DFT-r2SCAN predicts that c-SrTiO3:Zr (Pm-3m) with Zr_Ti on 12.5% of Ti sites, 2.1×10²¹ cm⁻³ (periodic neutral impurities, r2SCAN lattice of the undoped host, spin-orbit coupling neglected) (remark: the same calculation in HSE06 missed its lab check; forms that distort the whole host were lower) has a theoretical dopant-induced band-gap change ΔEg between host-derived band edges of 0.108 eV.